r2SCAN+rVV10 gives the radium strontium bismuth iodide RaSrBiI in R3m a me* (∥ ab) of 0.42 mₑ and an effective electron mass in the c direction of 0.39 mₑ.
DFT (r2SCAN) predicts that Sr2RhF7 in P21/c has a mean atoms-in-molecules (AIM) basin volume for Sr of 16.2 Å^3, a mean atoms-in-molecules (AIM) basin volume for Rh of 11.9 Å^3 and a mean atoms-in-molecules (AIM) basin volume for F of 13.5 Å^3.